First-principles data

r2SCAN+rVV10 predicts that a Ru (0001)/γ-LiAlO2-type LiAlO₂ (100) stack has an interfacial separation of 1.99 Å.
r2SCAN+rVV10 predicts that an Au (111)/K-terminated cubic perovskite-type KMgF₃ (001) stack has an interfacial separation of 3.03 Å.
r2SCAN+rVV10 predicts that a Bi (0001)/rock salt-type ScN (001) stack has an interfacial separation of 3.15 Å.
r2SCAN+rVV10 gives 1L-MoO₃/1L-MoSi₂N₄ (remark: unreliable, as it has next to no gap) an interlayer spacing of 2.802 Å.